First-principles data

Calculations on a surface Rh atom (bonded to 9 Rh, and to N of the adsorbate; 0.1 Å above the adsorbate-free surface's top heavy atom; one of 3 alike) beside intact adsorbed N2O on bare Rh(111) surface (areal coverage of 1.01 per square nanometer) with r2SCAN ΔSCF on r2SCAN+rVV10 geometries (remark: at best metastable, as a reacted form is lower) yield a BE(Rh 3d5/2) relative to the Fermi edge with single-line experimental calibration of 307.05 eV, a Rh 3d5/2 core-level shift with respect to the substrate line of -0.17 eV, an initial-state Rh 3d5/2 chemical shift referenced to the substrate signal of -0.28 eV and a ΔBE_final(Rh 3d5/2) vs. substrate peak of 0.11 eV.